Calculated properties

r²SCAN+rVV10 run on fluorinated hexagonal wurtzite (P6_3mc) ZnO(10-10) with 11.9 F/nm², ligand transfer F* + SiI4 → I* + SiFI3, which hands I to a top Zn atom (originally bonded to 4 F and 1 O), 1.34 nm^2 surface supercell (remark: the surface is metastable, as it has a lower form) finished: I-Zn separation at the saddle point (bond formed in the reaction) = 2.95 angstrom, Si-F separation at the saddle point (bond formed in the reaction) = 2.10 angstrom, interatomic Si-I distance in the activated complex (bond cleaved by the reaction) = 2.56 angstrom, r‡(F-Zn), shorter of two cleaved bonds = 2.04 angstrom, F-Zn interatomic distance at the saddle point, longer of two bonds the reaction breaks = 2.07 angstrom, ν_imag of the transition state (lower bound) = 53 cm^-1